monoclinic NaLa2BiO6 (P2_1/c, monoclinic)
functional: HSE
computed VBM–CBM gap: 3.95 eV

Hf3Ti4Sn2 (C2/m)
functional: r²SCAN
computed VBM–CBM gap: 0.00 eV

double perovskite Sr2YIrO6 (P2_1/c, monoclinic)
functional: HSE
computed VBM–CBM gap: 0.89 eV

tetragonal Ba2PdGa3Sn4 (P-4m2, tetragonal)
functional: r²SCAN
computed VBM–CBM gap: 0.00 eV